GaN, Ru interstitial (Ru_i); r2SCAN with HSE06 band edges + a polaron self-interaction correction (remark: a lower state may be missing; a charge may not be stable; such peaks were too low in GaN); PL peak position for radiative hole capture by the +1 charge state 1.61 eV
bare Ru(0001) slab, reaction HBpin → B(pin)* + H* (HBpin = pinacolborane), A = 1.01 nm², P = 10 Pa; transition-state theory on rev-vdW-DF2//r2SCAN+rVV10 (remark: this method missed its lab check on sticking probabilities; a higher saddle may lie on the way; assumes that the H is carried off); log10(net TOF / s⁻¹) at 150 °C, without competing reactions 4.4; log10(net TOF / s⁻¹) at 250 °C, without competing reactions 4.3; log10(net TOF / s⁻¹) at 350 °C, without competing reactions 4.3; log10(net TOF / s⁻¹) at 450 °C, without competing reactions 4.2
bixbyite In2O3, Fe-on-In substitution (Fe_In), charge +2, spin 3/2, on the In site with 6 O at a mean 2.18 Å, about S6 symmetry, nucleus: Fe with 6 O at 1.91 Å, part of the defect and with the most spin; DD-PBE0 on HSE06 geometries; net unpaired spin inside the atomic Voronoi polyhedron 3.185 electrons
the fcc Al(111) / 14.5 O atoms per nm² / fcc Al(111) junction, listed from the bottom up, close-packed rows parallel, the two leads twinned; DFT (r2SCAN) (remark: an idealized interface); d_min(O-Al) 1.80 Å
aqueous-phase scission of the gallium–arsenic bond in Ga(OH)2(H2O)-AsH2 (a molecular model for GaAs) by HCl, explicit solvation by 3 extra waters, 1 molar etchant in preassociated form, direct channel, not via an adduct; DLPNO-CCSD(T)/CBS//B3LYP-D4 plus ωB97M-V/SMD solvation (remark: this method missed its lab check; a lower path may exist; the metal has fewer neighbors than in many solids, so may react far more easily than its film; the metal may hold too few waters; ωB97M-V's barriers on metals are below measured ones); maximum Gibbs energy rise from the reactants or any on- or off-path minimum to a later transition state at 25 °C 89.4 kJ/mol; log10(k_Eyring/s⁻¹) per bond at 25 °C with 1 mol/L pre-associated etchant -2.9
the gas-phase dissociative ionization e⁻ + RuCl3Br → RuCl3⁺ + Br + 2 e⁻; ωB97M-V//ωB97X-D3(BJ) (remark: not checked against measurements; a ground state's spin is unsure); thermochemical reaction threshold ΔE(0 K) 11.52 eV
Si(100)-(2×1), with one Cl on each dimer atom, etch step (*Ge)2(*GeCl)SiCl → the surface without it + SiCl2(g) (SiCl2 leaving, with its neighbour's Cl; Ge in place of three of the site's Si neighbours), 1.18 nm² cell; HSE06-D3(BJ)//r2SCAN+rVV10 (remark: not checked against measurements; for the first to leave a perfect terrace); reaction energy to the adsorbed products, before desorption 3.75 eV
a-InGaZnO (In:Ga:Zn = 1:1:4), O atom (bonded to 1 Ga and 3 Zn; 3.96 Å from the defect) at an O vacancy holding one H (charge -1; as H on metal; the missing O was bonded to 1 In, 1 Ga and 2 Zn; nearest metals Zn at 1.6 Å, In at 1.6 Å, Zn at 2.1 Å, Zn at 2.4 Å and Ga at 2.9 Å); DFT (r2SCAN) (remark: not checked against measurements; a learned potential made the glass; it may ionize in a larger cell; metals trap two of the electrons, and in HSE06 such forms are almost never as stable as charge +1; without the cell's charged background, about 0.2 eV higher per unit of positive charge; with the core hole its sign may differ); ΔEB(O 1s, initial state) with respect to the pristine-film O average 0.67 eV; initial-state oxygen 1s core-electron binding energy minus that of the same atom without the defect 0.00 eV
wurtzite-phase Al0.67Sc0.33N in which arsenic occupies 2.08% of the anion positions, zero stress, one Al32Sc16N47As special quasirandom structure (SQS); r2SCAN+rVV10 (remark: this method missed its lab check); ordinary component of the high-frequency dielectric tensor, E ⊥ c 5.10; ε∞ (E ∥ c) 5.39
pseudomorphic Al0.5Ga0.5N layer on a GaN(0001) substrate, mean line of the regular N atoms inside the Al0.5Ga0.5N in a stack; HSE06 ΔSCF (remark: one small model of the interface; the alloy is an ordered stand-in; includes this model's interface dipole); N 1s binding energy relative to the GaN VBM, calibrated to one measured peak 395.14 eV
one Y atom on a free-standing graphene monolayer with a divacancy and 4 substitutional N at its rim; RPBE on r2SCAN+rVV10 geometries (remark: not checked against measurements; leaving the opening costs more); cross-layer diffusion barrier starting at the landing site 2.26 eV
Al3Lu in Pm-3m, Al on Lu's site paired with one Lu vacancy; PBEsol + transition-state theory with r2SCAN vibrations (remark: the same calculation in r2SCAN missed its lab check on diffusion in compounds; a lower path may exist); lg D of the migrating defect, D in cm² s⁻¹, 300 °C -28.8
aqueous conversion of [Ga(C6H5N3)(OH)(H2O)4]²⁺ (octahedral, singlet, ligand bound by 1 ring N, protonated at ring N) to [Ga(C6H5N3)(OH)(H2O)3]²⁺ (trigonal bipyramidal, singlet, ligand bound by 1 ring N, protonated at ring N), balanced by liquid water; ligand, in any protonation state: benzotriazole; r2SCAN-D4/SMD//B3LYP-D4 with no outer waters (remark: not checked against measurements); change in standard Gibbs free energy at 25 °C 21.4 kJ/mol
beta-Si3N4, N interstitial (N_i), q = -1, 3-fold coordinated N site, host N–Si bond lengths 1.73–1.74 Å; DFT (r2SCAN); Bader charge on a single Si atom at 3.1 Å from the defect centre 3.08 e; Bader charge on a single N atom at 3.2 Å from the defect centre -2.31 e; Bader charge on a single N atom at 3.5 Å from the defect centre -2.30 e; Bader charge on a single N atom at 4.0 Å from the defect centre -2.30 e; Bader charge on a single Si atom at 4.0 Å from the defect centre 3.09 e
(100)-oriented HfF4 surface, reaction Hf(py)* + 4 F* → Hf vacancy + HfF4(py)(g) (py = pyridine) at a top Hf atom (originally bonded to 6 F), 1.52 nm² supercell; RPBE//r2SCAN+rVV10 (remark: not checked against measurements); energy required for desorption of the etch product 0.67 eV
lone W adatom on a suspended 1T-PtSe2 sheet, one layer thick, with a single Pt vacancy, adsorbed from above, 47-atom sheet supercell; r2SCAN+rVV10; HOMO energy relative to the vacuum level on the atom's side -5.29 eV; LUMO level, with the atom-side vacuum level as zero -4.53 eV